{"formula": "zinc-blende GaAs", "case": "Ga-site Pt (Pt_Ga), charge -2, spin 1/2, about Cs symmetry, nucleus: As with 4 Ga at 2.45 to 2.47 Å, 6.1 Å from the atom with the most spin, mean of 2 alike", "xc": "DD-PBE0 on HSE06 geometries", "eQV_zz/h at the ⁷⁵As nucleus [MHz]": -12.9, "spin density integrated over the atom's Voronoi cell [electrons]": 0.024}